RPA@r2SCAN predicts that LaYAl2O6 (P4/mmm, No. 123) (1/1 superlattice) has a formation energy of -3.60 eV/atom. r2SCAN meta-GGA gives MgZnPN3 (Cm, No. 8) (2/2 superlattice) an electron effective mass of 0.39 m_e. BLYP predicts that ordered Zr0.5Ti0.5Mn2 (F-43m, No. 216) (remark: doubtful: it includes the strain energy of another functional's geometry) has a formation energy of -0.18 eV/atom. r2SCAN meta-GGA gives Hf2TaWSi2 (P21/m) (4 + 4 superlattice) a reflectance at 589 nm of 51.96 %, a refractive index at 589 nm of 3.598, an extinction coefficient at 589 nm of 2.970, a refractive index at 193 nm of 2.030 and an extinction coefficient at 193 nm of 2.025. SOGGA gives FeCo2Pt2Pd3 (P4/nmm, No. 129) (2/2 superlattice) a density of states within about 0.4 eV of the Fermi level of 1.065 states/eV per atom, a spin polarisation near the Fermi level of -31.86 % and a largest spin moment on one atom of 2.952 μB. MACE-MPA-0+D3(BJ) (machine-learned potential) gives CsGdSeS (P2/m) (1 + 1 superlattice) a volume of 30.9 Å³/atom. r2SCAN meta-GGA predicts that SnPbBiSbO4Cl2 (Amm2, No. 38) (1/1 superlattice) has a mean distance from Bi to its 4 nearest neighbours of 2.268 Å. SCAN predicts that ordered Mo0.5W0.5N2 (P-6m2, No. 187) (1/1 superlattice) has an electron effective mass of 0.70 m_e. HSE06 hybrid DFT predicts that HgGeBiSb (P-4, No. 81) (2/2 superlattice) has a calculated band gap of 0.00 eV. DFT-LDA gives TaNbPd (P4/mbm, No. 127) (1/1 superlattice) a formation energy of -0.10 eV/atom. LAK gives a free-standing 2D crystal of CaTlSCl (remark: doubtful) an electron affinity of 4.09 eV. DFT (PBEsol) predicts that Ag5Pd5Sn2 (Pmmm, No. 47) (1/1 superlattice) (remark: doubtful: two programs disagree under PBEsol) has a reflectance at 589 nm of 66.94 %, an extinction coefficient at 589 nm of 3.822 and a refractive index at 193 nm of 1.354. SevenNet-0 (machine-learned potential) predicts that Pt4NiCu3 (P4/mmm, No. 123) has a volume of 13.9 Å³/atom. PET-OMAD-S (machine-learned potential) gives NaAgCdSeS (P3m1, No. 156) (1/1 superlattice) a formation energy of -0.57 eV/atom. DFT (PBEsol) gives Ba2AgIrS4 (C2/m) (1 + 1 superlattice) a transverse speed of sound in a polycrystal of 1.855 km/s and an elastic Debye temperature of 212.2 K. rVV10 predicts that α-PtO2 (P-3m1, No. 164) has a hole mass (harmonic mean over directions) of 2.277 m_e. DFT (PBEsol) predicts that Au6CuPdIn2 (P3m1, No. 156) (1/1 superlattice) has a formation energy of -0.03 eV/atom. HSE06 hybrid DFT predicts that Zn2SeS (P4/nmm) (4 + 4 superlattice) has a calculated band gap of 0.00 eV. PET-OMat-S (machine-learned potential) predicts that UNi4Sn (F-43m, No. 216) has a volume of 14.4 Å³/atom. HSE06 hybrid DFT predicts that CsRbAg2Cd2Se4 (P-4m2, No. 115) (1/1 superlattice) has a hole mass (harmonic mean over directions) of 1.102 m_e. HSE06 hybrid DFT predicts that SrCaCo4Ga4 (F222, No. 22) (1/1 superlattice) has an electron effective mass of 0.31 m_e. LAK gives ZrTiTaVN2 (Pmm2, No. 25) (1/1 superlattice) a density of states within about 0.4 eV of the Fermi level of 0.463 states/eV per atom. SCAN gives PtPdGe (P4/nmm, No. 129) (remark: doubtful: it includes the strain energy of another functional's geometry) a formation energy of -0.54 eV/atom. rVV10 gives V4W2MnFe (Pmm2) a calculated band gap of 0.00 eV. DFT (PBEsol) gives BaSrPb4 (P21/m) (2 + 2 superlattice) a bulk modulus of 33 GPa. r2SCAN meta-GGA gives ordered Sc0.5In0.5N (Pmn21, No. 31) (2/2 superlattice) a mean distance from Sc to its 4 nearest neighbours of 2.108 Å. r2SCAN meta-GGA gives Ba2RuNbO6 (Fm-3m) a density of states within about 0.4 eV of the Fermi level of 0.269 states/eV per atom, a spin polarisation near the Fermi level of -86.92 % and a largest spin moment on one atom of 0.788 μB. DFT (PBEsol) gives ZnCd5SeSTe4 (P3m1, No. 156) (2/2 superlattice) (remark: doubtful: the gap is so narrow that the bands may be inverted) an electron effective mass of 0.05 m_e. r2SCAN meta-GGA gives LaCoCuSi2 (P4/nmm, No. 129) a formation energy of -0.59 eV/atom. DFT-LDA gives Ta3W3Au2 (R-3, No. 148) (2/2 superlattice) a density of states within about 0.4 eV of the Fermi level of 0.916 states/eV per atom. DFT (PBEsol) gives InGaV2O8 (P2, No. 3) (1/1 superlattice) a hole mass (harmonic mean over directions) of 1.105 m_e. r2SCAN meta-GGA predicts that AgCuAuBr4 (I-4, No. 82) has a density of states within about 0.4 eV of the Fermi level of 0.832 states/eV per atom.